Calculated properties

Within vdW-DF-cx, the Pd-Pt-Cu compound PdPt₂Cu (P4/mmm, no. 123) (remark: doubtful: it includes the strain energy of another functional's geometry) is found to have an E_mix (ref. Pd₃Cu and Pt₃Cu, both Pm3̄m) of -1.752 meV atom⁻¹.